[DFT-r2SCAN] LaNiPO [P4/nmm]: electrical resistivity at 300 K = 59.0 micro-ohm cm